DFT results

crystal; space group; system; theory; remark; result
NH4⁺-assisted Ge–Si cleavage by aqueous HF2⁻ in the Ge(SiH3)(OH)2-SiH3 model of SiGe; -; associative route in 1 M pre-associated etchant with 3 extra explicit solvent waters; PBE0-D3(BJ)/SMD//B3LYP-D4; this method missed its lab check; ΔG(separated reactants → product complex) at 25 °C -2.2 kJ/mol
Ru(0001) with a quarter monolayer of atomic oxygen adsorbed at hcp hollows in a (2×2) arrangement; -; "C atom (bonded to 2 H and 2 C; one of 2 alike) of intact adsorbed trimethyl(pyrrolidino)silane, adsorption density 0.99 nm⁻²"; r2SCAN ΔSCF on r2SCAN+rVV10 geometries; not checked against measurements; "core-level C 1s binding-energy shift (relative to C bonded to 2 H and 2 C in gaseous SiMe3(NC4H8), after adding the adsorbate-free surface's work function) -0.60 eV; initial-state part of the C 1s shift (relative to C bonded to 2 H and 2 C in gaseous SiMe3(NC4H8), after adding the adsorbate-free surface's work function) 1.16 eV; final-state (screening) part of the C 1s shift (relative to C bonded to 2 H and 2 C in gaseous SiMe3(NC4H8), after adding the adsorbate-free surface's work function) -1.76 eV"
methyl-terminated amorphous SiO2 with residual OH (2.8 Si-CH3 and 1.4 OH per nm²), a model of SiOCH; -; reaction Ru(chd)(CO)3 → Ru(chd)(CO)2* + CO (Ru(chd)(CO)3 = tricarbonyl(1,3-cyclohexadiene)ruthenium), in-plane cell area 1.45 nm², pressure of the gas 10 Pa; transition-state theory on ωB97M-V//r2SCAN+rVV10; "r2SCAN+rVV10 missed its lab check on sticking probabilities; one patch of a glass that a learned potential made; the slab may have a lower form; with estimated vibrations"; "log10 of the net turnover frequency in s⁻¹ at 150 °C, neglecting competing reactions -12.8; log10 of the net turnover frequency in s⁻¹ at 250 °C, neglecting competing reactions -10.6; log10 of the net turnover frequency in s⁻¹ at 350 °C, neglecting competing reactions -9.1; log10 of the net turnover frequency in s⁻¹ at 450 °C, neglecting competing reactions -8.0"
HfPtAl; P-62c, hexagonal; DFT-r2SCAN optimised crystal structure; r2SCAN + Boltzmann transport with a constant mean free path; not checked against measurements; "orbital MR (B ⊥ I, Bλ = 100 T nm, three-axis average) 1.8 %; orbital MR (B ⊥ I, Bλ = 1000 T nm, three-axis average) 56 %; orbital magnetoresistance with field parallel to current (average of three axes, B times mean free path = 100 T nm) 0.74 %; orbital magnetoresistance with field parallel to current (average of three axes, B times mean free path = 1000 T nm) 15 %"
initially unpassivated aluminum (111) surface with bromine adsorbed to an areal density of 4.8 atoms/nm²; -; surface unit cell of 0.83 nm²; r2SCAN+rVV10; "a rebuilt layer, which a real surface needn't reach; from a provisional projection"; "mean ICOHP in the starting surface of the aluminum–aluminum back bonds that remain intact, surface Al subsequently bonded to 1 added Br -1.94 eV; mean ICOHP of the intact Al–Al back bonds after modification, for surface Al bonded to 1 added Br -1.91 eV"
amorphous mixed oxide of indium, gallium and zinc in the atomic proportions 4:2:3; -; "O atom (bonded to 1 In, 1 Ga and 1 Zn; 2.84 Å from the defect) at interstitial H (charge -1; as H on metal; nearest metals Ga at 1.6 Å, Zn at 2.0 Å, In at 2.7 Å, Zn at 3.0 Å and Zn at 3.3 Å)"; r2SCAN; "not checked against measurements; a learned potential made the glass; usually not the lowest form at this charge; without the cell's charged background, about 0.2 eV higher per unit of positive charge; with the core hole its sign may differ"; "initial-state oxygen 1s core-electron binding energy minus its mean value in the film without defects -0.06 eV; O 1s BE shift (initial state only, same atom, defective minus pristine) -0.21 eV"
oxygen vacancy (V_O) close to the interface between amorphous SiO2 and amorphous InGaZnO4 (model 2); -; a-InGaZnO4 side, 5.5 Å from interface 2, local coordination 3 Ga + 1 In; HISS; "one site in one model; shallow levels aren't counted; a lower structure may be missing"; stable defect charge from VBM to CBM of amorphous InGaZnO4 2 e
substitutional nitrogen impurity (N_O) in amorphous In-Ga-Zn-O of composition In:Ga:Zn = 10:1:1; -; defect of charge 0, nitrogen–indium bonds 2.12, 2.16 and 2.19 Å long; r2SCAN; a learned potential made the glass; Bader charge of that N -1.10 e
monoclinic ZrO2; P2_1/c, monoclinic; Cl-vacancy pair (Cl_O–V_O), charge -2, spin 1/2, on the O site with 4 Zr at a mean 2.21 Å and the O site with 3 Zr at a mean 2.09 Å, about C1 symmetry, nucleus: Zr with 7 O at 2.06 to 2.25 Å, 3.44 Å from the atom with the most spin; r2SCAN on HSE06 geometries; "hardly checked against measurements for such a metal; the orbital term is left out, and may be large; the isotropic part lacks core polarization; in a test radical the isotropic part was over 25% off the all-electron value"; b(⁹¹Zr) (axial hf coupling, A∥ = a + 2b) 0.33 MHz
ordered Hf0.5Zr0.5O2; P-1, triclinic; Ta dopant on a Hf site, atomically ordered alloy; r2SCAN with HSE06 band edges; "spin-orbit coupling matters here, and is left out; less sure for a partly filled d or f shell; the host's gap may be too narrow; this method missed its lab check"; "ε(+1/0) − Ev 4.50 eV; Ec − ε(+1/0) 0.88 eV; ε(0/−1) − Ev 4.88 eV; Ec − ε(0/−1) 0.50 eV"
Sn(NMe2)4 adsorbed on fluorinated monoclinic HfO2(001), with 7.6 bridging F per nm²; -; coverage 0.95 per nm², intact; r2SCAN+rVV10; "one of several forms of this termination; the surface is metastable, as it has a lower form"; "deformation energy of the substrate 1.21 eV; adsorbate deformation energy 1.69 eV; interaction energy between the distorted adsorbate and distorted surface -5.98 eV; non-local van der Waals contribution to the adsorption energy -1.13 eV"
4-formula-unit perovskite SrTiO3 cell containing 1 Ga and 1 Ta in place of Ti atoms; -; lowest arrangement found, stress-free, space group P4/m, pseudocubic axes a ≤ b ≤ c, single domain at 0 K and fixed strain; LDA; "the same calculation in r2SCAN+rVV10 missed its lab check; functionals disagree on whether it's polar; omits the quantum motion that keeps real SrTiO3 non-polar"; "large-signal permittivity along b over ±1 MV/cm 67.0; electric-field-induced polarisation in the b direction under 1 MV/cm 5.84 μC cm⁻²; stored energy density U under an electric field of 1 MV/cm along b 2.85 J/cm³"
amorphous SiOCN network in which 11% of the atoms are hydrogen (simulation cell Si40O40N18C10H14); -; reaction Si-O + HF → Si-F + H-O of one molecule with one Si-O bond, lowest located in a site search for this bond type; r2SCAN on r2SCAN+rVV10 geometries; "the same calculation in r2SCAN+rVV10 missed its lab check on reaction energies; the glass is a bond-switching model"; reaction energy relative to the gas-phase molecule and the pristine glass (negative = exothermic) -1.29 eV
dissociation of adsorbed NH2N into adsorbed NH2 and N on Mo/N-terminated β-Mo2N(001); -; -; RPBE//rev-vdW-DF2; -; intrinsic activation energy of the surface step, from the adsorbed reactant 0.21 eV
amorphous InGaZnO4 with 6.9 OH per nm²; -; "O atom (in HMoO3; bonded to Mo; accepting an H bond from O) of the adsorbed product of the step O-MoO2Cl* + H2O → O-MoO2(OH)* + HCl (earlier: MoO2Cl2 binds at O-H and loses Cl as HCl), coverage 0.86 per nm²"; r2SCAN+rVV10; "one small patch, and a learned potential made the glass; the surface is metastable, as it has a lower form; the product may have lower forms"; "bond distance R(O–Mo) 1.70 angstrom; H-to-acceptor distance in the hydrogen bond received from oxygen 2.03 angstrom; Δz above the uppermost heavy atom of the adsorbate-free surface 1.0 angstrom"
the gas-phase dissociation AuCl(NH3) → AuCl + NH3; -; -; PBE0-D3(BJ)//ωB97X-D3(BJ); not checked against measurements; bond dissociation energy D_0 1.99 eV
Rh(CH3NC(CH3)NCH2)(CO)2(ads) on RhAl(110) (Al/Rh termination); -; -; optB88-vdW//rev-vdW-DF2; "the same calculation in rev-vdW-DF2 missed its lab check; some starts fell apart, so it may be short-lived"; E_f [Rh(s)/CH4(g)/NH3(g)/H2O(g)/H2(g) references] 6.19 eV
clean Ir(111); -; N atom (bonded to N, and to Ir of the surface) of intact adsorbed N2, adsorption density 0.98 nm⁻²; r2SCAN ΔSCF on r2SCAN+rVV10 geometries; not checked against measurements; "shift in the nitrogen 1s binding energy with respect to nitrogen bonded to nitrogen in gaseous N2, once the adsorbate-free surface's work function is added -3.66 eV; initial-state part of the N 1s XPS chemical shift relative to nitrogen bonded to one neighboring nitrogen in N2 vapor (work function of the surface before adsorption added) 1.69 eV; core-hole screening component of the N 1s XPS shift relative to N-bonded N in gaseous N2 after adding the work function of the surface without the adsorbate -5.35 eV"
YAu2Si2; I4/mmm, tetragonal; DFT-r2SCAN optimised crystal structure; LAK + Boltzmann transport with a constant relaxation time; the same calculation in r2SCAN missed its lab check on Hall coefficients for a constant mean free path; "low-field Hall coefficient R0 for H ∥ a at T = 295 K 1.92 ×10⁻¹⁰ m³/C; initial slope dρ_H/dB of the ordinary Hall resistivity at 295 K for B ∥ c (negative if electron-like) 0.575 ×10⁻¹⁰ m³/C; direction-averaged ordinary low-field Hall coefficient RH at 295 K (negative for electrons) 1.47 ×10⁻¹⁰ m³/C"
Zr5Sb3As; P6_3/mcm, hexagonal; DFT-r2SCAN optimised crystal structure; r2SCAN + spin-orbit coupling + Boltzmann transport with a constant mean free path; not checked against measurements; "orbital MR (B ⊥ I, Bλ = 100 T nm, three-axis average) 4.3 %; orbital MR (B ⊥ I, Bλ = 1000 T nm, three-axis average) 96 %; orbital magnetoresistance with field parallel to current (average of three axes, B times mean free path = 100 T nm) 2.1 %; orbital magnetoresistance with field parallel to current (average of three axes, B times mean free path = 1000 T nm) 29 %"
gaseous MoHCl4; -; name: tetrachlorohydridomolybdenum; binary-encounter-Bethe (BEB) theory on Hartree-Fock orbitals with an ωB97M-V threshold; "not checked against measurements; Hartree-Fock's electronic state may differ from DFT's"; "10 eV total electron ionisation (EI) cross-section 0.0664 Å²; 12 eV total electron ionisation (EI) cross-section 0.221 Å²; 15 eV total electron ionisation (EI) cross-section 1.46 Å²; 20 eV total electron ionisation (EI) cross-section 5.44 Å²; 30 eV total electron ionisation (EI) cross-section 10.8 Å²; 50 eV total electron ionisation (EI) cross-section 15.2 Å²"
an extra La atom in amorphous LaAlO3; -; Fermi level at mid-gap; r2SCAN; "not checked against measurements; a learned potential made the glass"; preferred charge state 3 e
WSi2; I4/mmm, tetragonal; In dissolved, rich limits from the elemental reference phases or the onset of spontaneous vacancy formation, neglecting secondary compound phases; optB86b-vdW on r2SCAN geometries; "not checked against measurements; may not be converged with the cell's size; a lower, disordered structure isn't counted; this route is in doubt"; "equilibrium Ea for interstitial diffusion from the ground-state site, W-rich 8.07 eV; equilibrium Ea for interstitial diffusion from the ground-state site, Si-rich 7.60 eV"
amorphous Si3N4 with 4.3 NH2 and 4.3 NH per nm²; -; "F atom (bonded to Cl; accepting an H bond from N; one of 3 alike) of intact adsorbed ClF3, coverage 0.86 per nm²"; HSE06 ΔSCF on r2SCAN+rVV10 geometries; "its lab check passed, but had no case like this; one small patch, and a learned potential made the glass; the surface is metastable, as it has a lower form; at best metastable, as a reacted form is lower; less sure, as electrons probably drifted into a level that the hole pulls down"; F 1s core ionization energy (relative to the vacuum level of the surface with no adsorbate, calibrated using one experimental peak) 688.24 eV
wet-etch step in which HF in water breaks the Si-C bond of the SiC or SiCO model cluster Si(OH)3-CH2SiH3; -; 4 additional explicit water molecules, 1 M etchant, dissociative pathway; ωB97M-V/SMD//B3LYP-D4; this method missed its lab check; "overall free-energy barrier ΔG‡ (25 °C, largest climb from the reactants or any earlier minimum) 160.2 kJ/mol; log10 of the per-bond transition state theory rate in s⁻¹ at 25 °C in 1 M etchant -15.3; log k2 (Eyring, per bond, k2 in M⁻¹ s⁻¹, 25 °C, infinite dilution) -15.3"
polar orthorhombic (Pca21) ZrO2 with Nd on 6.25% of the cation sites and compensating vacancies on 1.56% of the O sites; -; zero pressure, one Zr30Nd2O63 SQS; HSE06; not checked against measurements; direction-averaged optical permittivity 4.63
amorphous mixed oxide of indium, gallium and zinc in the atomic proportions 2:1:2; -; "Ga atom (neighbours O at 1.81, 1.81 and 1.89 Å; nearest metal Zn at 3.01 Å; 1.77 Å from the defect) with the most spin in its sphere at an O vacancy (charge +1; the missing O was bonded to 1 In, 1 Ga and 1 Zn; nearest metals Ga at 1.8 Å, Zn at 1.9 Å, In at 2.4 Å, Zn at 3.3 Å and Zn at 3.4 Å)"; r2SCAN; "not checked against measurements; a learned potential made the glass; this method's Ga and In couplings were 30 to 70% too small in two measured radicals; the isotropic part lacks core polarization; this form is never the stable one in HSE06"; "isotropic ⁶⁹Ga hyperfine interaction A_iso 721 MHz; smallest-magnitude principal value of the ⁶⁹Ga hyperfine tensor 669 MHz; intermediate-magnitude ⁶⁹Ga A-tensor principal component 674 MHz; ⁶⁹Ga HFC tensor principal value of greatest magnitude 819 MHz"
gas-phase dissociative ionization e⁻ + NiCl2(SMe2) → NiCl(SMe2)⁺ + Cl + 2 e⁻; -; -; r2SCAN-D4//ωB97X-D3(BJ); "not checked against measurements; an electronic state is unsure"; 0 K thermochemical threshold energy 10.98 eV
amorphous In-Ga-Zn oxide (In:Ga:Zn = 2:2:1); -; Ga atom (bonded to 4 O at 1.82 to 1.88 Å), defect-free, quenched sample 1; r2SCAN; "such values missed their lab check; a learned potential made the glass"; "⁷¹Ga quadrupolar coupling constant C_Q 12.9 MHz; electric field gradient asymmetry parameter 0.82"
freestanding (0001)-oriented film of wurtzite GaN (P63mc, 2 cation layers thick); -; 2×2 cell, with 1 × (N³⁻ added on the positive face and N³⁻ taken off on the negative face) per 35 Å² cell, faces named by its polarization as cut; PBEsol on r2SCAN+rVV10 geometries; "not checked against measurements; the film left that phase as it relaxed, and what it became depends on the search; the phase may yet survive in DFT; rough, as the bare film leaves this phase"; ΔE per added surface charge pair vs. the bare slab (ΔE < 0 is favorable) 4.240 eV
isolated Cu atom on free-standing monolayer h-BN with a tetravacancy (one N and its 3 neighbours removed) whose 6 rim sites are occupied by O; -; at its final position after adsorption; r2SCAN+rVV10; -; "Bader charge on the Cu atom 0.03 e; Hirshfeld atomic spin moment, Cu 0.81 Bohr magnetons; total spin moment of the cell 1 Bohr magnetons; d_min(Cu–O) 2.28 angstrom"
Si(100)-(2×1), with one Cl on each dimer atom; -; "etch step (*Si)SiCl3 + Cl2(g) → *SiCl + SiCl4(g) (Cl2 breaking the last Si-Si back bond; once the site has reacted with 2 Cl2), 1.18 nm² cell"; RPBE//r2SCAN+rVV10; "not checked against measurements; includes the strain of a crowded layer"; reaction energy at infinite separation of both reactants and products -5.25 eV